{"compound": "Ti3NbCu2", "space_group": "P4/mmm", "system": "+2.4% biaxial strain in the (100) plane", "method": "PET-OMat-S (machine-learned potential)", "volume [Å³/atom]": 15.6}
{"compound": "PdPt6Au2In3", "space_group": "P3m1, trigonal", "method": "DFT (PBEsol)", "density [g/cm³]": 16.91, "mean distance to the nearest neighbour [Å]": 2.717, "lattice constant a [Å]": 4.500, "lattice constant c [Å]": 11.29, "mean distance from the Pt site to its first shell of neighbours [Å]": 2.848}
{"compound": "TiPtGa", "space_group": "P63/mmc, hexagonal", "method": "hybrid DFT (HSE06)", "density of states within about 0.2 eV of the Fermi level [states/eV per atom]": 0.330}
{"compound": "Pt2NiAgCo8", "space_group": "P2/m", "method": "optB88-vdW", "density of states within about 0.4 eV of the Fermi level [states/eV per atom]": 1.114, "spin polarisation near the Fermi level [%]": -62.62, "largest spin moment on one atom [μB]": 1.682}